Computed values

formula	symmetry	system	theory	remark	result
monoclinic ordered In0.5Ga0.25Al0.25Sb0.5As0.5	Cm, #8	-	r2SCAN meta-GGA	-	cell length a 14.37 angstrom; unit-cell edge length b 4.328 angstrom; lattice parameter c 7.492 angstrom; theoretical density 5.212 g/cm³; mean nearest-neighbor separation 2.564 angstrom; conventional-cell β 100.2 deg
hexagonal InSb	P63/mmc, #194	at 1 gigapascals	DFT (PBEsol)	-	density of states within about 0.2 eV of the Fermi energy 0.517 states/eV per atom; relative enthalpy (rocksalt structure taken as zero) 27.27 meV per atom
monoclinic LiNiI4	P2/m, #10	-	r2SCAN+rVV10	-	density of states within about 0.2 eV of the Fermi energy 0.646 states/eV per atom; spin polarization around the Fermi energy 40.71 %; largest on-site spin moment 1.134 μ_B
orthorhombic MgNiGaO4	Imma, #74	under biaxial strain of +1% in the (100) plane	DFT (PBEsol)	-	density of states within about 0.4 eV of the Fermi energy 0.250 states/eV per atom; spin polarization around the Fermi energy 61.02 %; largest on-site spin moment 0.728 μ_B; strain energy 1.947 meV per atom; average in-plane normal stress (+ tensile, − compressive) 3.404 GPa
hexagonal LaSeF	P63/mmc, #194	under biaxial strain of +1% in the (0001) plane	DFT (PBEsol)	without LO-TO splitting	highest-frequency Γ mode without LO–TO splitting 289 1/cm
hexagonal MnFe	P-6m2, #187	ordered, space group P-6m2, 64% unlike pairs	HSE06 hybrid DFT	-	theoretical energy band gap 0.00 eV
tetragonal CuSn2Zn3O6	P4mm, #99	-	r2SCAN+rVV10	-	ΔH_f -1.21 eV per atom
triclinic C14H14N4O4	P-1, #2	at 0.5 gigapascals	HSEsol	-	theoretical smallest valence-to-conduction band gap at the same k-point 3.130 eV
ScGaAlN3	P3m1	+5.4% shear strain between [0001] and [11-20]	DFT (PBEsol)	-	mean nearest-neighbor separation 2.063 angstrom; shortest center-to-vertex distance in the Sc coordination polyhedron 2.150 angstrom; longest Sc–X distance (X = first-shell neighbor) 2.221 angstrom
rhombohedral MgAlAsSe	R3m, #160	-	DFT (PBEsol)	-	volume 24.4 Å^3/atom
orthorhombic Zn6SSe2Te3	Amm2, #38	-	M06-SX	doubtful: it includes the strain energy of another functional's geometry	energy difference ΔE with respect to the Pmm2 ordered configuration 0.626 meV per atom
TiGeSe	P4/nmm	-	PET-MAD-S 1.6 (machine-learned potential)	-	G_H 67.21 GPa; Young's modulus (Voigt–Reuss–Hill average) 166.8 GPa; C11 184.3 GPa; C12 79.53 GPa; C13 66.43 GPa; C33 174.2 GPa
Na2FeBr4	Cmmm	spins 120° spiral	BLYP	-	net magnetic moment μ 0.00 μ_B/atom
orthorhombic GeSiCSn	I212121, #24	uniaxial strain ∥ [010]: +2%	DFT (PBEsol)	-	theoretical energy band gap 0.38 eV
monoclinic Ga6As3P2Sb	Cm, #8	uniaxial strain ∥ [001]: +1%	LC-ωPBE	-	theoretical energy band gap 5.05 eV
orthorhombic Bi2O2S	Pnnm, #58	under biaxial strain of +1% in the (100) plane	DFT (PBEsol)	-	volume 17.6 Å^3/atom